PBE gives ordered Ge₀.₅Si₀.₅O₂ [C2] ((001) biaxial strain, ε = -2.4%) a calculated bandgap of 4.18 eV.
r2SCAN predicts that Cu₂Ag₅In₃ [Pm] has a calculated bandgap of 0.00 eV.
PBEsol predicts that ordered PdIn₀.₅Al₁.₅ [Fmm2] ((100) biaxial strain, ε = +2%) has a calculated bandgap of 0.00 eV.
LDA gives Nb₄Zn₃Ga₆Si₃ [Pmm2] a calculated bandgap of 0.00 eV.